[DFT-r2SCAN] low-density amorphous InGaZnO4 (4.75 g/cm³), Ga atom (bonded to 4 O; 3.04 Å from the defect) at interstitial H (charge -1; as a hydroxyl; nearest metals In at 2.6 Å, Zn at 2.7 Å, In at 2.7 Å, Ga at 3.0 Å and Ga at 3.1 Å) (remark: such values missed their lab check; a learned potential made the glass; metals trap two of the electrons, and in HSE06 such forms are almost never as stable as charge +1; the sign means little, as η is near 1): quadrupole interaction constant C_Q of the ⁷¹Ga nucleus = 9.1 MHz, electric field gradient asymmetry parameter = 0.98